## La₃Ag₂NiGa₂Sn [Imm2, No. 44]
SG4 results
density of electronic states g(E) within roughly 0.4 eV on either side of the Fermi level: 0.695 states/eV per atom

## BaSrMg₅Cd₅ [Pmmm, No. 47]
r2SCAN results
density of electronic states g(E) within roughly 0.4 eV on either side of the Fermi level: 0.481 states/eV per atom

## Sn₂CuO₃ [Pmmn, No. 59]
rev-vdW-DF2 results
density of electronic states g(E) within roughly 0.4 eV on either side of the Fermi level: 0.473 states/eV per atom

## CoCu₄Al₇ [Cmm2, No. 35], at 4 GPa
LDA results
density of electronic states g(E) within roughly 0.4 eV on either side of the Fermi level: 0.393 states/eV per atom